Calculated properties

We ran r2SCAN on Au₂In₂SnBi [R3m, #160] and found that its DOS within ~0.4 eV of EF is 0.366 states/eV per atom.
When an As dopant on a Sn site (As(Sn)) in V₃Sn [P4/mmm, #123] (1 out of 8) is calculated with r2SCAN, the DOS within ~0.4 eV of EF is 0.851 states/eV per atom.
When a La dopant on a Pu site (La(Pu)) in PuH₃ [P6₃/mmc, #194] (1 out of 6) is calculated with PBEsol+SOC, the DOS within ~0.4 eV of EF is 0.954 states/eV per atom, the total spin magnetic moment of the cell is 22.58 μB, the maximum local spin moment is 4.432 μB and the maximum absolute local orbital moment is 2.729 μB.
We ran WC on Sc2HfN3 [P-3m1] and found that its DOS within ~0.4 eV of EF is 0.180 states/eV per atom.